Compound & Case & Method & Remark & Electronic reaction energy [eV] & Reaction free energy with each gas at 1 bar (200 °C) [eV] & Reaction free energy with each gas at 1 bar (300 °C) [eV] & Reaction free energy with each gas at 1 bar (400 °C) [eV] \\
\hline
the reaction MoO2(acac)2(g) + 2 O2(g) → Mo(s) + 10 CO(g) + 7 H2(g) & acac: acetylacetonate & r2SCAN+rVV10//rev-vdW-DF2 & this method missed its lab check, putting depositions too far uphill & 9.00 & -2.54 & -4.53 & -6.53 \\
reaction Ir(acac)(CO)2(g) → Ir(s) + 2 CH2CO(g) + 1/2 C2H2(g) + 2 CO(g) + H2(g) & acac: acetylacetonate & rev-vdW-DF2 & this method missed its lab check, putting depositions too far uphill & 5.74 & 1.89 & 1.21 & 0.52 \\
reaction 3 AlH3(N(CH3)3)(g) + Ni(CH2CHCH2)2(g) → NiAl3(s) + 3 N(CH3)3(g) + 2 CH3CHCH2(g) + 7/2 H2(g) & - & r2SCAN+rVV10//rev-vdW-DF2 & this method missed its lab check, putting depositions too far uphill & -3.26 & -6.00 & -6.57 & -7.14 \\
reaction 57/4 Mo3Si(s) + MoH2Cp2(g) → 19/4 Mo5Si3(s) + 10 Mo2C(s) + 6 H2(g) & - & rev-vdW-DF2 & this method missed its lab check, putting depositions too far uphill & -3.91 & -8.16 & -8.78 & -9.41 \\
reaction Ru(EtCp)2(g) + 28 H2O(g) → Ru(s) + 14 CO2(g) + 37 H2(g) & - & rev-vdW-DF2 & this method missed its lab check, putting depositions too far uphill & 13.64 & -4.14 & -6.48 & -8.92 \\
reaction Rh(EtCp)(chd)(g) + 9/2 CH3CH(CH3)OH(g) → Rh(s) + 9/2 CH3C(CH3)O(g) + 13/2 C2H4(g) & chd: 1,3-cyclohexadiene & r2SCAN+rVV10//rev-vdW-DF2 & this method missed its lab check, putting depositions too far uphill & 5.46 & -0.07 & -1.09 & -2.09 \\
reaction Ti(N(CH3)2)4(g) + Si2H6(g) → TiSi2(s) + 4 CH3NCH2(g) + 5 H2(g) & - & rev-vdW-DF2 & this method missed its lab check, putting depositions too far uphill & 4.43 & -0.61 & -1.50 & -2.40 \\
reaction CoCp2(g) + 5 H2(g) → Co(s) + 2 CH3CHCH2(g) + 2 C2H4(g) & - & optB88-vdW//rev-vdW-DF2 & this method missed its lab check, putting depositions too far uphill & -2.13 & -0.79 & -0.68 & -0.55 \\